First-principles data

Formula & Space group & System & Method & Remark & Result \\
\hline
InAl3N2As2 & P3m1 & +1% biaxial strain in the (11-20) plane & PBEsol & doubtful & electron-phonon interaction constant lambda 0.166; electronic mean free path ℓ at 300 K 20.34 nm \\
rhombohedral Au-Cu-Sn compound Au$_{2}$CuSn & No. 160 & - & SevenNet-0 (machine-learned potential) & - & lowest optical phonon frequency at Γ (imaginary shown as negative) 59.28 1/cm \\